compound  system  method  remark  energy difference from the polar Pca2_1 film, E − E$_{film}$(Pca2_1) [meV per formula unit]
antipolar orthorhombic (Pbca) ZrO2 with Ba on 3.12% of the cation sites and compensating vacancies on 1.56% of the O sites  clamped to the polar phase's (111) plane at 0% biaxial strain, in its own lowest orientation, one quasi-random Zr31BaO63 cell  LDA  not checked against measurements  -12.2
polar orthorhombic (Pca21) Hf0.5Zr0.5O2 with Ti on 6.25% of the cation sites  clamped to the polar phase's (111) plane at +1% biaxial strain, in its own lowest orientation, one quasi-random Hf15Zr15Ti2O64 cell  PBEsol  not checked against measurements  0.0
P21/c monoclinic phase of Hf$_{0.5}$Zr$_{0.5}$O$_2$ with Y dopants at 6.25% of cation sites and charge-neutralizing O vacancies at 1.56% of sites  Hf$_{15}$Zr$_{15}$Y$_2$O$_{63}$ SQS supercell, one configuration, matched to the polar phase's (111) plane at +2% biaxial strain, own lowest-energy orientation  r2SCAN+rVV10  not checked against measurements  1.2
HfO$_2$ + 6.25 at.% Ce (cation basis), orthorhombic Pbca, antipolar  Hf$_{30}$Ce$_2$O$_{64}$ SQS supercell, one configuration, matched to the polar phase's (111) plane at -3% biaxial strain, own lowest-energy orientation  PBEsol  not checked against measurements  -13.6
HfO$_2$ with the tetragonal P42/nmc structure  on a (101) polar-phase template at +1% epitaxial strain, each phase in its own minimum-energy orientation  r2SCAN+rVV10  this method missed its lab check  76.1
tetragonal (P42/nmc) HfO2 with Ba on 3.12% of the cation sites and compensating vacancies on 1.56% of the O sites  clamped to the polar phase's (111) plane at -2% biaxial strain, in its own lowest orientation, one quasi-random Hf31BaO63 cell  HSE06 on r2SCAN+rVV10 geometries  the same calculation in r2SCAN+rVV10 missed its lab check; the tetragonal cell is distorted, and is tetragonal only on average  21.2
P21/c monoclinic phase of HfO$_2$ with Ca dopants at 3.12% of cation sites and charge-neutralizing O vacancies at 1.56% of sites  Hf$_{31}$CaO$_{63}$ SQS supercell, one configuration, matched to the polar phase's (111) plane at 0% biaxial strain, own lowest-energy orientation  LDA  not checked against measurements; the monoclinic phase is strongly distorted  59.8
P21/c monoclinic phase of Hf$_{0.5}$Zr$_{0.5}$O$_2$ with Sc dopants at 6.25% of cation sites and charge-neutralizing O vacancies at 1.56% of sites  Hf$_{15}$Zr$_{15}$Sc$_2$O$_{63}$ SQS supercell, one configuration, matched to the polar phase's (001) plane at 0% biaxial strain, own lowest-energy orientation  LDA  not checked against measurements  -37.7
Ca-substituted Pbca ZrO$_2$ (antipolar orthorhombic), Ca/(all cations) = 3.12%, compensating O vacancy site fraction = 1.56%  Zr$_{31}$CaO$_{63}$ SQS supercell, one configuration, matched to the polar phase's (001) plane at -1% biaxial strain, own lowest-energy orientation  r2SCAN  not checked against measurements  -14.1
monoclinic P21/c Hf$_{0.5}$Zr$_{0.5}$O$_2$ doped with 6.25% Ce on the cation sites  Hf$_{15}$Zr$_{15}$Ce$_2$O$_{64}$ SQS supercell, one configuration, matched to the polar phase's (001) plane at -3% biaxial strain, own lowest-energy orientation  r2SCAN  not checked against measurements  -31.8
P21/c monoclinic phase of HfO$_2$ with Sr dopants at 3.12% of cation sites and charge-neutralizing O vacancies at 1.56% of sites  Hf$_{31}$SrO$_{63}$ SQS supercell, one configuration, matched to the polar phase's (001) plane at -2% biaxial strain, own lowest-energy orientation  LDA  not checked against measurements  -24.1
charge-compensated Mg-doped tetragonal Hf$_{0.5}$Zr$_{0.5}$O$_2$ (P42/nmc) with Mg on 3.12% of cation sites and vacancies on 1.56% of O sites  Zr$_{16}$Hf$_{15}$MgO$_{63}$ SQS supercell, one configuration, matched to the polar phase's (111) plane at -3% biaxial strain, own lowest-energy orientation  r2SCAN  the same calculation in r2SCAN+rVV10 missed its lab check; the tetragonal cell is distorted, and is tetragonal only on average  -24.0
polar Pca2₁ phase of Hf$_{0.5}$Zr$_{0.5}$O$_2$ with 6.25 cat.% La and compensating vacancies on 1.56% of O sites  Hf$_{15}$Zr$_{15}$La$_2$O$_{63}$ SQS supercell, one configuration, matched to the polar phase's (111) plane at 0% biaxial strain, own lowest-energy orientation  HSE06 on r2SCAN+rVV10 geometries  not checked against measurements  0.0